{"compound": "Pt1 Se2 Te2 Zr1", "space_group": "P-3m1", "system": "neutral Pt vacancy, 24-site supercell", "method": "r²SCAN-L", "density of states within about 0.4 eV of the Fermi energy [states/eV per atom]": 0.377}
{"compound": "La4Y2O9 (lanthanum yttrium oxide)", "space_group": "Cm", "system": "neutral La vacancy (site 1 of 4), 30-site supercell", "method": "HSE06", "mean outward displacement of first-shell atoms from the defect site [Å]": 0.244, "maximum displacement of a host atom from its unrelaxed position [Å]": 0.785}
{"compound": "Pt2Ag3 intermetallic", "space_group": "I4/mmm", "system": "(101)-oriented surface, film thickness 8.3 Å", "method": "v2-sregTM", "calculated band gap Eg [eV]": 0.00}
{"compound": "NbVB2", "space_group": "Pm", "method": "PBEsol+DMFT", "maximum long-time d-shell magnetic moment in the paramagnetic phase [μ_B]": 0.074, "max. instantaneous d moment [μ_B]": 1.765, "quasiparticle mass enhancement 1/Z": 1.150}
{"compound": "Cs2LiFeCl6", "system": "(110) film, about 14 Å thick", "method": "r²SCAN", "remark": "not the ground state", "VBM depth below vacuum [eV]": 6.84}
{"compound": "Ti5NiGa4", "space_group": "P4/mmm", "system": "(110) surface, 3.9 Å film", "method": "r²SCAN", "nearest-neighbor distance averaged over all atoms [Å]": 2.648, "slab thickness between the outermost nuclei [Å]": 2.036, "minimum nearest-neighbour distance [Å]": 2.418}
{"compound": "I2 O1 Ta1", "space_group": "C2/m", "system": "two-dimensional (2D) nanosheet, 1 layer thick", "method": "HSE06+D3", "calculated band gap Eg [eV]": 1.85}
{"compound": "VPt4Pd2 intermetallic", "space_group": "C2/m", "method": "optB86b-vdW", "remark": "doubtful: it includes the strain energy of another functional's geometry", "E_f [eV/atom]": -0.26}
{"compound": "VRh intermetallic", "space_group": "P4/mmm", "system": "substitutional Cd impurity at the Rh site, 1 out of 16", "method": "r²SCAN", "density of states within about 0.4 eV of the Fermi energy [states/eV per atom]": 0.946}
{"compound": "Ni2HfGe2 (nickel hafnium germanide)", "space_group": "I4/mmm", "method": "r²SCAN", "atomic volume [Å³/atom]": 14.4}
{"compound": "Rb4BeP2 (rubidium beryllium phosphide)", "system": "(11-20)-oriented film, ca. 9 Å thick, in the ordered crystal's own setting", "method": "vdW-DF3-opt1", "E_vac − E_CBM [eV]": 2.52}
{"compound": "ordered Hg0.8Zn0.2Se0.4Te0.6 (100) surface", "space_group": "Imm2", "system": "film thickness 4.4 Å", "method": "HSE06", "VBM depth below vacuum [eV]": 5.50}
{"compound": "Ag6Sn5 intermetallic", "space_group": "C2/c", "system": "neutral Ag interstitial, 44-site supercell", "method": "vdW-DF-cx", "density of states within about 0.4 eV of the Fermi energy [states/eV per atom]": 0.363}
{"compound": "YGaN2 (yttrium gallium nitride)", "space_group": "P3121", "method": "vdW-DF", "electron effective mass [m0]": 0.50}
{"compound": "ordered K0.5Na0.5TlO (010) surface", "space_group": "Cm", "system": "film thickness 7.1 Å", "method": "HISS", "E_vac − E_CBM [eV]": 2.01}
{"compound": "PdIn intermetallic", "space_group": "C2/m", "system": "substitutional Hg impurity at the In site (next to 5 In and 6 Pd), 1 out of 15", "method": "PBEsol", "substitutional energy [eV]": 0.62}
{"compound": "LaAg4Al2 intermetallic", "space_group": "I4/mmm", "system": "(100)-oriented surface, film thickness 7.0 Å", "method": "r²SCAN", "work function [eV]": 3.86}
{"compound": "Mn3CoFe6Ni6", "space_group": "I4mm", "method": "r²SCAN", "atomic volume [Å³/atom]": 11.7}
{"compound": "GdNiO3", "space_group": "R-3c", "system": "Ti substituting for Gd, 1 in 8", "method": "PBEsol", "substitutional energy [eV]": 1.49}
{"compound": "ordered Ba0.5Sr0.5RhCoSn2", "space_group": "Imma", "method": "HSE06", "E_f [eV/atom]": -0.30}
{"compound": "La2Rh3Au intermetallic", "space_group": "R-3m", "method": "HISS", "density of states within about 0.4 eV of the Fermi energy [states/eV per atom]": 0.515}
{"compound": "CaY2ZrAs4 (calcium yttrium zirconium arsenide)", "space_group": "P2/m", "system": "substitutional Se impurity at the As site (next to 1 Ca, 3 Y and 2 Zr), 1 out of 16", "method": "HISS", "density of states within about 0.4 eV of the Fermi energy [states/eV per atom]": 0.101}
{"compound": "CsInBiH (cesium indium bismuth hydride)", "space_group": "P3m1", "method": "AM05", "E_f [eV/atom]": -0.33}
{"compound": "As1 I1 Te1", "space_group": "C2/m", "system": "substitutional Se impurity at the As site, 1 out of 12", "method": "HSE06+D3(BJ)", "remark": "doubtful", "substitutional energy [eV]": 1.12}